Simulation summary

| compound | symmetry | system | theory | remark | result | measured |
|---|---|---|---|---|---|---|
| AgCa₄ | I-42d | - | DFT (r2SCAN) | - | DOS(EF) 0.78 per eV per atom | - |
| karrooite (Ti₂MgO₅) | Cmcm | Al_Ti, in the growth that favours it most | r2SCAN with HSE06 band edges | - | midgap formation energy 1.03 eV | - |
| rhombohedral YOF | R-3m | Wᵢ | r2SCAN with HSE06 band edges | further charges may be stable | luminescence band width at 300 K for capture of an electron by the defect with charge +3 0.57 eV | - |
| Sn₂Al₃MnLa₃ | P-62m | - | r2SCAN + spin-orbit coupling | - | magnetic anisotropy energy density 0.18 MJ/m³; MAE 0.25 meV per magnetic atom | - |
| MgVP2O7 | P-1 | - | r2SCAN + spin-orbit coupling | - | magnetic anisotropy energy density 0.016 MJ/m³; MAE 0.012 meV per magnetic atom | - |
| Au₃Cs₃As₂ | R-3m | 197Au Mössbauer spectroscopy | r2SCAN+rVV10 | - | Mössbauer quadrupole splitting of gold -5.48 mm/s; principal EFG component Vzz at the Au site -51.6 ×10²¹ V/m²; ηQ(Au) 0.12 | - |
| La₅Si₂P₂ | Cmce | - | DFT (r2SCAN) | - | Curie transition temperature 9.7 K; mean-field transition temperature TMF 16 K; Curie-Weiss temperature θCW 16 K; magnon bandwidth 25 meV | - |
| Au2AlSn | R-3m | 197Au Mössbauer spectrum | DFT (r2SCAN) | - | Mössbauer quadrupole splitting of gold -1.87 mm/s; principal EFG component Vzz at the Au site -17.6 ×10²¹ V/m²; ηQ(Au) 0.00 | - |
| SrWN3 | P1 | - | DFT (r2SCAN) | - | root-mean-square displacement of nitrogen atoms along a at 298 K 0.078 angstrom; square root of the b-axis mean-square displacement of N at 298 K 0.089 angstrom; u_rms of N along c at 298 K 0.086 angstrom | - |
| WAl₂MnO₈ | Cmmm | - | r2SCAN + spin-orbit coupling | - | μ_orb of Mn (spins ∥ [340]) -0.016 Bohr magnetons; manganese orbital moment m_orb for the [1 −0.69 0] spin direction -0.020 Bohr magnetons | - |
| BiOF(001)/cubic CdSe(100) | - | - | r2SCAN+rVV10 with HSE06 band edges | this method missed its lab check | conduction-band edge of BiOF above that of CdSe 0.41 eV | - |
| PtO | P42/mmc | - | HSE06 + spin-orbit coupling | - | number density of carriers of each sign without doping at 600 K 9.2e+15 cm^-3; number density of carriers of each sign without doping at 900 K 4.5e+17 cm^-3 | - |
| 6H-SiC | P6₃mc | V_C⁰, site 2b at 1/3 2/3 0.04, C-rich | DFT (r2SCAN) | - | change in total magnetic moment 0.0 Bohr magnetons | - |
| FeRaTeO₆ | P312 | - | r2SCAN + spin-orbit coupling | - | iron orbital moment m_orb for the [1 0 0.69] spin direction 0.000 Bohr magnetons; iron orbital moment m_orb for the [−0.91 0 1] spin direction 0.014 Bohr magnetons | - |
| InAlAs₂(110)–Pt interface | - | - | DFT (r2SCAN) | - | interfacial energy γ -0.95 J/m^2 | - |
| InFeCu₂Se₄ | I-42m | - | DFT (r2SCAN) | - | root-mean-square displacement of Cu along one axis at 298 K 0.133 angstrom; root-mean-square displacement of Fe along one axis at 298 K 0.106 angstrom; root-mean-square displacement of In along one axis at 298 K 0.114 angstrom; root-mean-square displacement of Se along one axis at 298 K 0.106 angstrom | - |
| MgTaPt6 | P4/mmm | - | DFT (r2SCAN) | - | principal EFG component Vzz at the Ta site -2.25 ×10²¹ V/m² | - |
| TlOs(PO4)2 | P-3 | - | DFT (r2SCAN) | - | principal EFG component Vzz at the Os site -4.05 ×10²¹ V/m²; ηQ(Os) 0.32; Os quadrupolar coupling constant CQ (absolute value) 84.2 MHz; highest nuclear quadrupole resonance frequency of osmium 42.8 MHz | - |
| 2-MnP₄ | - | on the r2SCAN structure | G0W0@r2SCAN | - | calculated lowest direct bandgap 0.89 eV | MnP4 (monoclinic 8-layer (8L), C2/c): band gap 0.28 eV (single crystal, thermal gap, twice the resistivity activation energy, resistivity vs temperature) |
| Co₃Fe | P2₁/m | - | r2SCAN + spin-orbit coupling | - | magnetic anisotropy energy density 0.060 MJ/m³; MAE 0.0042 meV per magnetic atom | - |
| PtBa₆S | R-3 | - | DFT (r2SCAN) | - | ħω_p 1.03 eV; root-mean-square Fermi velocity 2.37 ×10⁵ m/s; bulk resistivity × electron mean free path 118 ×10⁻¹⁶ Ω m²; lowest plasma frequency ωp 1.01 eV; largest principal value of ωp 1.06 eV; figure of merit ρλ along the optimal transport axis 113 ×10⁻¹⁶ Ω m² | - |
| Zn₂Ir₂RuMgY₃ | Amm2 | - | DFT (r2SCAN) | - | ηQ(Ru) 0.58 | - |
| FeMoTa₂ | P4/mmm | - | DFT (r2SCAN) | With all its spins parallel, the crystal lies 7.2 meV per spin above this order in r2SCAN, which is far less than in the model. So its spins don't follow the model, and none of these values can be relied on | Curie-Weiss temperature θCW 210 K | - |
| InAu₂Sr₂ | C2/c | 197Au Mössbauer spectroscopy | DFT (r2SCAN) | - | Mössbauer quadrupole splitting of gold 3.21 mm/s; principal EFG component Vzz at the Au site 29.9 ×10²¹ V/m²; ηQ(Au) 0.26 | - |
| CoPt9Zn2 | P4/mmm | - | r2SCAN + spin-orbit coupling | - | local orbital moment on Co for spin quantisation along the c axis 0.035 Bohr magnetons; μ_orb of Co (spins ∥ a) 0.038 Bohr magnetons | - |
| Sm3ReO7 | Amm2 | - | DFT (r2SCAN) | - | mean-field transition temperature TMF without 4f moments 221 K; Weiss constant θ without 4f-electron moments -202 K | - |
| Ga₂Ir₃La₅ | I2₁3 | 193Ir Mössbauer spectroscopy | DFT (r2SCAN) | - | Mössbauer quadrupole splitting of iridium 6.72 mm/s; principal EFG component Vzz at the Ir site 40.8 ×10²¹ V/m²; ηQ(Ir) 0.64 | - |
| Au₃Ir₃RhLa₈ | R-3m | - | DFT (r2SCAN) | - | Au quadrupolar coupling constant CQ (absolute value) 29.0 MHz; highest nuclear quadrupole resonance frequency of gold 14.5 MHz | - |
| Pd4AuSn | C2/m | 197Au Mössbauer spectrum | DFT (r2SCAN) | - | Mössbauer quadrupole splitting of gold 1.29 mm/s; principal EFG component Vzz at the Au site 12.1 ×10²¹ V/m²; ηQ(Au) 0.16 | - |
| Au₂SrAs₄ | Fddd | - | r2SCAN+rVV10 | - | Au quadrupolar coupling constant CQ (absolute value) 853 MHz; highest nuclear quadrupole resonance frequency of gold 428 MHz | - |
| ScCo3C | Pm-3m | - | DFT (r2SCAN) | - | spin-wave stiffness coefficient 765 meV Å²; exchange stiffness A 18 pJ/m | - |
| TiAs₂O₇ | C2/c | Al_Ti, in the growth that favours it most | r2SCAN with HSE06 band edges | further charges may be stable | charge-state 0 formation energy (EF at the VB maximum) 1.89 eV | - |